Calculated properties

* reaction H2* + Cl* → HCl* + H* on Ir(111) precovered with 5.8 I per nm², 1.03 nm² surface supercell: r²SCAN+rVV10//rev-vdW-DF2 (remark: not checked against measurements; an adsorbed state may be short-lived; only a state on top of the layer, and a chemisorbed one may have been missed) reaction energy (each species adsorbed separately) -0.08 eV